Formula; Symmetry; Theory; Result; experimental value
C16 Al2Cu; -; PBE; "lattice constant a 6.056 Å; lattice constant c 4.886 Å"; a = 6.06 Å (C16)
In3GaSe2S2; R3m; PBE+D3(BJ); "lattice constant a 3.883 Å; lattice constant c 48.52 Å"; -
HfMoS4; Cm; r²SCAN+D3(BJ); "lattice constant a 5.793 Å; lattice constant b 3.343 Å; lattice constant c 12.35 Å; density 5.661 g/cm³; mean distance to the nearest neighbour 2.474 Å; mean distance from Hf to its 6 nearest neighbours 2.504 Å"; -
Ag5HgSn2; Pm; r²SCAN; "lattice constant a 5.368 Å; lattice constant b 4.812 Å; lattice constant c 6.096 Å"; -